DFT results

With rev-vdW-DF2, we obtain for Cs2AlGaS4 [C2] (+2.4% biaxial strain in the (001) plane) an electron effective mass m* of 0.36 m0. With WC, we obtain for PtFeGe2 [P21, monoclinic] a magnetization M of 0.00 μB per atom.